DFT results

crystal  space group  case  method  electron affinity [eV]
(001) ZrTl$_2$Br$_6$ surface  C2/m, monoclinic  12.2 Å film  LAK  3.85
(110) K$_2$RbH$_2$F surface  I4/mmm, tetragonal  5.6 Å film  GGA-PBEsol  0.67
(010) GaRbP surface  C2/m, monoclinic  7.9 Å film  r²SCAN  1.60
PdTl2Br2Cl4  I4/mmm  (100) surface, 6.9 Å film  SG4  5.81
Bi3SeS3  P21/m  (010) surface, 7.7 Å film  HSE  3.91
SrGe$_2$As$_2$  -  free-standing 2D crystal  r²SCAN  3.68
(010) ordered Sc$_2$S$_{2.5}$Se$_{0.5}$ surface  C2/m, monoclinic  5.5 Å film  N12-SX  4.09
(100) ordered GaP$_{0.2}$As$_{0.8}$ surface  I-4m2, tetragonal  4.0 Å film  GGA-PBEsol  3.75
Ba2CdAsBi  Cmc21  (110) surface, 13.7 Å film  HISS  1.92
(010) Al$_2$Cs$_2$P$_2$S surface  C2/m, monoclinic  4.0 Å film  r²SCAN  1.27
(110) IrAgCs$_2$Cl$_6$ surface  Fm-3m, cubic  7.1 Å film  sX-LDA  4.65
CsSrBr$_3$ (cesium strontium bromide)  R-3, rhombohedral  (11-20) surface plane, 8.1 Å film  GGA-PBEsol  2.25